DFT results

| Compound | Space group | Case | Method | Remark | E(1-/2+) - E_VBM [eV] | Pressure dependence of the (+2/-1) level above EV, d(ET − EV)/dP [meV/GPa] | Pressure coefficient of the (+2/-1) transition level relative to the conduction band, as depth below the CBM [meV/GPa] |
|---|---|---|---|---|---|---|---|
| monoclinic HfO2 | P21/c | C on O's site next to Nb on Hf's site, in its lowest form at each charge | DD-r2SCAN | its two charges lie on unlike sites or axes; not checked against measurements | 3.11 | 8 | 0 |